PET-MAD-S 1.6+D3(BJ) (machine-learned potential) run on ordered GaSe0.75S0.25 (P3m1) finished: ΔEf = -0.7 eV atom⁻¹
PBEsol run on ordered Ga0.5Al0.5P0.75Sb0.25 (Pm) finished: ΔEf = -0.4 eV atom⁻¹
r2SCAN+rVV10 run on Se10 Ta3 V1 (Cm) (remark: doubtful: it includes the strain energy of another functional's geometry) finished: ΔEf = -0.4 eV atom⁻¹
LDA run on Ga3 P1 Sb2 (C222) finished: ΔEf = -0.2 eV atom⁻¹
PBE+D3(BJ) run on ordered Hf0.5Zr0.5Cl4 (P2) finished: ΔEf = -1.9 eV atom⁻¹
PBEsol run on Ba1 Ca4 Si3 (P4/mmm) (remark: doubtful: it includes the strain energy of another functional's geometry) finished: ΔEf = -0.4 eV atom⁻¹
PBEsol run on Bi1 Sb1 Se1 Te2 (Imm2) finished: ΔEf = -0.1 eV atom⁻¹
MACE-MPA-0 (machine-learned potential) run on ordered LiCaSb0.5As0.5 (Pmm2) finished: ΔEf = -0.9 eV atom⁻¹
WC run on HfCr2N3 (I4/mmm) (remark: doubtful: it includes the strain energy of another functional's geometry) finished: ΔEf = -0.9 eV atom⁻¹
PET-MAD-S 1.6 (machine-learned potential) run on B2 TaRu (Pm-3m) finished: ΔEf = -0.3 eV atom⁻¹
PET-OMat-S (machine-learned potential) run on In2NP (R3m) finished: ΔEf = 0.1 eV atom⁻¹
PBE run on Hf1 Mo1 Pt8 (P-1) (remark: doubtful: it includes the strain energy of another functional's geometry) finished: ΔEf = -0.5 eV atom⁻¹